When TiF4 on Al-terminated γ-TiAl(110) with 8.8 H nm⁻² preadsorbed (lateral cell area: 1.37 nm²) is calculated with rev-vdW-DF2, the minimum Ti-Ti bond length between adsorbate and surface is 2.73 Å, the shortest interfacial Ti–Al bond, adsorbate Ti to surface Al is 2.76 Å, the shortest interfacial F–Al bond, adsorbate F to surface Al is 1.84 Å and the longest Ti-F bond length in the adsorbate is 2.01 Å.